DFT results

Calculations on TiAlC2 (P4/mmm) with DFT (r2SCAN) yield an elastic Debye temperature of 819.0 K.
With rVV10, we obtain for Sb3InSe2S2Te2 (Cm) an electron effective mass of 0.19 m_e.
With HLE16, we obtain for InGa5Al2P8 (R3m) an electron effective mass of 0.18 m_e.
Calculations on Au2AgIn (I4/mmm) with DFT (PBEsol) yield a resistivity at 300 K of 7.8 μΩ cm.
Calculations on TiRh2Ga (P4/mmm) with DFT (PBEsol) yield a volume of 13.9 Å³/atom.
With DFT (r2SCAN), we obtain for Be2Cd2HgTe5 (R3m) a hole mass (harmonic mean over directions) of 0.232 m_e.
Calculations on CaZn3Al4 (P4/mmm) with HSEsol yield a density of states within about 0.2 eV of the Fermi level of 0.305 states/eV per atom.
With DFT (PBEsol), we obtain for Ca2RhNi2 (Immm) a lowest optical phonon at the zone centre (negative if imaginary) of 116.7 cm⁻¹, an electron-phonon coupling constant λ of 0.130 and an electrons' mean free path at 300 K of 17.35 nm.
With SOGGA11, we obtain for SrGeF (R-3m) (remark: doubtful: it relaxed to a cell whose proportions differ from the given one's by over 8%) an elastic Debye temperature of 275.3 K.
Calculations on KSr2O6I (R-3) with DFT (r2SCAN) yield a volume of 15.4 Å³/atom.
Calculations on Cu3Ni (R-3m) with DFT (PBEsol) yield a formation energy of 0.05 eV/atom.
Calculations on CuMoO4-III (-1.5% biaxial strain parallel to (010)) with DFT (PBEsol) (remark: not the ground state) yield a spin polarisation near the Fermi level of -15.81 %, a largest spin moment on one atom of 0.516 μB, an energy relative to the unstrained cell of 3.100 meV/atom and a mean in-plane stress, positive in tension of -2.923 GPa.
Calculations on Mg5ZnO6 (P-3m1) (+0.75% biaxial strain in the (0001) plane) with revM11 yield a computed smallest direct gap of 11.41 eV.
Calculations on TlAlPAs (Cc) with TM yield a formation energy of -0.10 eV/atom.
With DFT (r2SCAN), we obtain for Cu2SnGaP4 (I-4) a resistivity at 300 K of 30.5 μΩ cm.
Calculations on MgSiO3 (C2/m) (+2.4% biaxial strain parallel to (001)) with PET-OMAD-S+D3(BJ) (machine-learned potential) yield a mean lattice thermal conductivity at 300 K of 21.50 W/(m K) and a mean lattice thermal conductivity at 300 K with a single isotope of each element of 21.87 W/(m K). In experiments on unstrained MgSiO3 (enstatite, Pbca), the thermal conductivity is 4.5 W/(m K) (298 K, average of literature measurements, mostly 20-35 C).